DFT results

## YBiP₂O₈ (I4̄m2), Oᵢ, in the growth that favours it most
r²SCAN with HSE06 band edges results
formation energy with Fermi level in mid gap: 2.42 eV

## SrSn₂Cl₆·5H₂O (C2/c), F_O, site 4e at 0 0.22 0.25, in equilibrium with the phases into which the crystal would decompose
r²SCAN+rVV10 with HSE06 band edges results
formation energy with Fermi level in mid gap: 1.76 eV